TiTe (titanium(II) telluride) [P4/nmm, No. 129], neutral titanium monovacancy (V_{Ti}), Te-rich environment, 32 atoms per supercell; r2SCAN+D3(BJ)-ATM; formation enthalpy -0.49 eV
Cd5 Mg1 S1 Te5 [P3m1, No. 156], substitutional chlorine on the sulfur site (Cl_{S}), 1 in every 4 substituted; r2SCAN (remark: doubtful: the moment doesn't fit the electron count, so bands are partly filled on this k-mesh); total magnetization of the cell 0.778 μ_B; maximum local spin moment 0.068 μ_B
Ge2 Ir1 Pd1 [Pmn21, No. 31]; SevenNet-l3i5 (machine-learned potential); formation energy per atom -0.39 eV atom⁻¹
Co3 Lu1 [C2/m, No. 12], substitutional iridium on the cobalt site (Ir_{Co}) (site 2 of 3), 1 in every 27 substituted; PBEsol; DOS within ~0.4 eV of EF 1.299 states/eV per atom; spin polarization around the Fermi energy -53.93 %; total magnetization of the cell 31.09 μ_B; maximum local spin moment 1.524 μ_B
Cs1 H4 Pd1 Rb1 [P-4n2, No. 118]; PBEsol; electron band mass 1.11 mₑ
BeSnPAs [Cc]; r2SCAN+D3(BJ)-ATM; calculated largest energy gap near the Fermi level 0.988 eV; calculated E_LUMO − E_HOMO 0.988 eV
(10-10) Al3 Rh1 Sc3 Si2 surface [P-62m, No. 189], 5.7 Å thick layer; HSE06; DOS within ~0.2 eV of EF 0.385 states/eV per atom
La1 Pd2 Y1 [P4/mmm, No. 123], neutral hydrogen in an interstitial position (H_{i}), supercell size: 32 atoms, reference: pure elements; HSE06 (remark: doubtful: it includes the strain energy of another functional's geometry); formation enthalpy -0.37 eV
(110) CsCl-type CaPd surface [Pm-3m, No. 221], 14.7 Å thick layer; r2SCAN-L; work function φ 3.07 eV
Co6 Pd1 [R-3m, No. 166]; PBEsol; lowest Γ-point phonon frequency excluding acoustic modes (imaginary reported as negative) 64.45 cm⁻¹
BaO (barium monoxide) [F-43m, No. 216]; MACE-MPA-0 (machine-learned potential); bulk modulus B0 51 GPa [measured: BaO (Fm-3m): bulk modulus 74.06 GPa (298 K, isothermal)]
F1 O4 Rb1 S1 [P-1, No. 2], substitutional phosphorus on the oxygen site (P_{O}) (site 4 of 4), 1 in every 16 substituted; r2SCAN+rVV10 (remark: doubtful: it includes the strain energy of another functional's geometry); substitutional energy -0.21 eV